{"compound": "triclinic C12H22N2O2S2", "space_group": "P-1", "method": "r2SCAN+rVV10", "elastic constant (C44) [GPa]": 6.2, "elastic constant (C55) [GPa]": 9.8, "elastic constant (C66) [GPa]": 5.4, "elastic constant (C14) [GPa]": -0.1, "elastic constant (C15) [GPa]": 0.3, "elastic constant (C16) [GPa]": -3.4}
{"compound": "triclinic Cu2Fe3Nb(PO4)6", "space_group": "P1", "method": "r2SCAN+U", "elastic constant (C24) [GPa]": -5.5, "elastic constant (C25) [GPa]": 3.4, "elastic constant (C26) [GPa]": 30.0, "elastic constant (C34) [GPa]": -11.7, "elastic constant (C35) [GPa]": 13.9, "elastic constant (C36) [GPa]": 12.7}
{"compound": "monoclinic MgAl6O10", "space_group": "Cm", "method": "r2SCAN meta-GGA", "elastic constant (C44) [GPa]": 93.6, "elastic constant (C55) [GPa]": 86.4, "elastic constant (C66) [GPa]": 134, "elastic constant (C15) [GPa]": 34.6, "elastic constant (C25) [GPa]": -37.8, "elastic constant (C35) [GPa]": -5.9}
{"compound": "NbRh3Ga2", "space_group": "P4/mmm", "method": "r2SCAN meta-GGA", "elastic constant (C11) [GPa]": 374, "elastic constant (C12) [GPa]": 133, "elastic constant (C13) [GPa]": 169, "elastic constant (C33) [GPa]": 346, "elastic constant (C44) [GPa]": 116, "elastic constant (C66) [GPa]": 84.3}
{"compound": "orthorhombic Ta3Mo", "space_group": "Immm", "method": "r2SCAN meta-GGA", "elastic constant (C44) [GPa]": 93.0, "elastic constant (C55) [GPa]": 82.5, "elastic constant (C66) [GPa]": 44.3}
{"compound": "tetragonal Co4RuAl5", "space_group": "P4/mmm", "method": "r2SCAN meta-GGA", "elastic constant (C11) [GPa]": 310, "elastic constant (C12) [GPa]": 100, "elastic constant (C13) [GPa]": 111, "elastic constant (C33) [GPa]": 349, "elastic constant (C44) [GPa]": 148, "elastic constant (C66) [GPa]": 153}
{"compound": "monoclinic ZrRh2Si2", "space_group": "P21/m", "method": "r2SCAN meta-GGA", "elastic constant (C11) [GPa]": 305, "elastic constant (C12) [GPa]": 154, "elastic constant (C13) [GPa]": 161, "elastic constant (C22) [GPa]": 277, "elastic constant (C23) [GPa]": 152, "elastic constant (C33) [GPa]": 284}
{"compound": "monoclinic LaFeAl", "space_group": "C2/m", "method": "r2SCAN meta-GGA", "elastic constant (C44) [GPa]": 41.7, "elastic constant (C55) [GPa]": 23.5, "elastic constant (C66) [GPa]": 53.5, "elastic constant (C15) [GPa]": 16.2, "elastic constant (C25) [GPa]": 4.7, "elastic constant (C35) [GPa]": -15.6}
{"compound": "orthorhombic YScNi2Al", "space_group": "Imm2", "method": "r2SCAN meta-GGA", "elastic constant (C11) [GPa]": 169, "elastic constant (C12) [GPa]": 76.1, "elastic constant (C13) [GPa]": 87.4, "elastic constant (C22) [GPa]": 184, "elastic constant (C23) [GPa]": 61.8, "elastic constant (C33) [GPa]": 148}
{"compound": "Ba3ZnTiWO9", "space_group": "P63mc", "method": "r2SCAN meta-GGA", "elastic constant (C11) [GPa]": 200, "elastic constant (C12) [GPa]": 96.1, "elastic constant (C13) [GPa]": 68.0, "elastic constant (C33) [GPa]": 242, "elastic constant (C44) [GPa]": 39.5}
{"compound": "monoclinic Ca2Ir2InSn3", "space_group": "Cm", "method": "r2SCAN meta-GGA", "elastic constant (C44) [GPa]": 73.6, "elastic constant (C55) [GPa]": 44.7, "elastic constant (C66) [GPa]": 36.2, "elastic constant (C15) [GPa]": 0.8, "elastic constant (C25) [GPa]": 1.0, "elastic constant (C35) [GPa]": 0.3}
{"compound": "NiCoSnF6", "space_group": "P312", "method": "r2SCAN+U", "elastic constant (C11) [GPa]": 121, "elastic constant (C12) [GPa]": 73.1, "elastic constant (C13) [GPa]": 65.8, "elastic constant (C33) [GPa]": 82.0, "elastic constant (C44) [GPa]": 32.8, "elastic constant (C15) [GPa]": -9.5}